Calculated properties

crystal  case  method  remark  quadrupole coupling C_Q of ¹⁷O [MHz]
amorphous InGaZnO4 of low density (4.75 g/cm³)  O atom (bonded to 2 In and 2 Zn at 1.88 to 2.28 Å), defect-free, quenched sample 6  r2SCAN with semicore states  such values missed their lab check; a learned potential made the glass  2.28